Computed values

formula & case & method & shortest bond from adsorbate C to surface Co [Å] & shortest bond from adsorbate O to surface Co [Å] & largest change in C-O bond length on adsorption [Å] & largest change in C-C bond length on adsorption [Å] & largest change in O-H bond length on adsorption [Å] \\
\hline
2,2,6,6-tetramethyl-3,5-heptanedione (enol) adsorbed on bare Co(0001) & coverage 0.68 per nm², intact & r2SCAN+rVV10 & 1.99 & 2.07 & 0.113 & 0.088 & -0.057 \\